First-principles data

pyrochlore gadolinium stannate by r2SCAN meta-GGA → average on-site plus induced spin moment μs per Gd 7 μB
NbSi (Pnma, No. 62) by r2SCAN meta-GGA → ωp 4.89 eV, RMS Fermi velocity 5.06 ×10⁵ m/s, figure of merit ρ0λ 11.2 ×10⁻¹⁶ Ω m², lowest Drude plasma frequency 4.19 eV, ħω_p (max) 5.84 eV, resistivity–mean free path product along the best axis 7.58 ×10⁻¹⁶ Ω m²
Zr2Pd2CuAgIn2 (P-4m2, No. 115) by r2SCAN meta-GGA → color coordinate L* 70, CIE a* 3, CIELAB yellow-blue coordinate b* 3, C*ab 4
TlCu2O2 (Imma) by r2SCAN meta-GGA → electron DOS effective mass 2.8 mₑ, conduction-band effective DOS at 300 K 1.2e+20 cm⁻³, energy offset of the next same-spin conduction band 0.13 eV, hole eff. mass 2.9 mₑ, hole density-of-states effective mass 4.3 mₑ, effective density of states for holes at T = 300 K 2.2e+20 cm⁻³